DFT (PBEsol) predicts that rhombohedral Be$_{3}$ZnS$_{2}$Se$_{2}$ (space group R3m) has a calculated smallest direct gap of 2.646 eV.

DFT-LDA gives the point defect V$_{\mathrm{N}}^{0}$ (site 2 of 4) in trigonal In$_{3}$GaN$_{4}$ (space group P3m1) (periodic cell with 32 atoms) (remark: doubtful) a total spin magnetic moment of the cell of 0.000 μB and a maximum local spin moment of 0.000 μB.